Simulation summary

Ti<sub>3</sub>CaBa<sub>2</sub>F<sub>18</sub> (space group Immm)
functional: vdW-DF-cx
remark: doubtful: it includes the strain energy of another functional's geometry
enthalpy of mixing ΔH<sub>mix</sub> from the Fm-3m end members BaTiF<sub>6</sub> and CaTiF<sub>6</sub>: 9.856 meV per atom